methylated amorphous SiO2 (a model of SiOCH), with 2.8 Si-CH3 and 1.4 OH per nm², reaction O-H* + CoCp2 → O-Co(C5H5)* + CpH (CoCp2 = bis(cyclopentadienyl)cobalt) at a full inhibitor layer of (dimethylamino)trimethylsilane (bound by SiMe3(NMe2) + H* → SiC3H9* + C2H7N; 0.7 per nm²), 1.45 nm² cell; HSE06-D3(BJ)//r2SCAN+rVV10 (remark: not checked against measurements; one patch of a glass that a learned potential made; the slab may have a lower form); transition-state energy relative to the separated reactants 1.05 eV; activation energy from the adsorbed state 1.72 eV; ΔETS = ETS(with inhibitor) − ETS(without inhibitor), best site on each surface 0.69 eV; adsorbed-product state energy with respect to the isolated reactants 0.32 eV